Computed values

According to r²SCAN, AgVTeO6 in P-31c has a hole effective mass in the ab plane of 1.7 mₑ and a c-axis hole mass mh,c of 1.2 mₑ.

At the r²SCAN level, SrZn2In in Pmma shows an E_f of -0.35 eV atom⁻¹.

According to r2SCAN shifted to the HSE06 gap, orthorhombic Ag2RuO4 in Pnma, orthorhombic has a refractive index at 589 nm for light polarized along a of 3.41, a n (E ∥ b, λ = 589 nm) of 3.72 and a refractive index for 589 nm light polarised parallel to the c-axis of 3.25.

According to r2SCAN+rVV10, C18H20CuN2O4 in P-1 has an average electron effective mass of 39.00 mₑ.